Within r2SCAN, ordered In0.2Ga0.8As in I-4 is found to have a theoretical density of 5.362 g/cm³, a mean distance to the closest neighbouring atom of 2.473 angstrom, a cell length a of 9.092 angstrom, a lattice parameter c of 5.757 angstrom and an average nearest-neighbor distance at the 4-coordinate As site of 2.493 angstrom.

Fr2K3I2Br3 in C2/m was studied in r2SCAN, where its theoretical density equals 3.771 g/cm³, its mean distance to the closest neighbouring atom equals 3.391 angstrom, its cell length a equals 18.06 angstrom, its cell parameter along the b axis equals 4.971 angstrom, its lattice parameter c equals 12.82 angstrom and its β angle of the conventional unit cell equals 126.0 deg.

TiMo5 in Cmmm was studied in r2SCAN, where its theoretical density equals 9.363 g/cm³, its mean distance to the closest neighbouring atom equals 2.708 angstrom, its cell length a equals 4.445 angstrom, its cell parameter along the b axis equals 9.460 angstrom, its lattice parameter c equals 4.451 angstrom and its average nearest-neighbor distance at the 8-coordinate Ti site equals 2.738 angstrom.

Within PBEsol, V8Cr3W in C2/m is found to have a theoretical density of 8.151 g/cm³, a mean distance to the closest neighbouring atom of 2.492 angstrom, a cell length a of 8.467 angstrom, a cell parameter along the b axis of 5.861 angstrom, a lattice parameter c of 6.486 angstrom and a β angle of the conventional unit cell of 108.9 deg.